First-principles data

Calculations on triclinic Zr7NbO16 (P1, no. 1) with HSE yield a computed band gap of 1.71 eV.
Calculations on B1 MgSe with HSE yield a computed band gap of 2.67 eV. As measured, MgSe (zinc blende, F-43m) has a band gap of 4.05 eV (300 K).